According to r²SCAN, the Ga interstitial in NbTi₃C [C2/m] has a change in total magnetic moment of the cell on adding one Ga atom of 0.00 μ_B.

According to r²SCAN, against HSE06's band edges, N replacing O in Ti₃Zr₅Pb₈O₂₄ [Pm] has a classical energy barrier to non-radiative capture at the defect of 0.68 eV and an acceptor PL peak energy of 1.66 eV.

According to r²SCAN+rVV10, Y₅P₄S [I4/m] has a calculated density of 4.46 g cm⁻³, an E_compound − E_competing phases of -2 meV/atom, an atomization energy per atom of 5.93 eV atom⁻¹ and a density of states at the Fermi level of 0.18 per eV per atom.

At the HSE level, Sn₃Zn₂O₈ [P6₃mc] shows an atomic volume of 12.2 A^3/atom.

According to r²SCAN+rVV10, AgTl₃Te₂ [P2₁/c] has a magnetization M of 0.00 μB per atom.

At the HSE level, Al₂CuLiO₄ [I4̄] shows a calculated direct band gap of 3.13 eV.

At the r²SCAN level, In₃Se₂S₂ [C2/m] shows a ΔH_f of -0.68 eV atom⁻¹.

At the r²SCAN+rVV10 level, the (101̄0) surface plane of ScTe (scandium monotelluride) [P6₃/mmc] shows a surface energy of 0.74 J/m^2.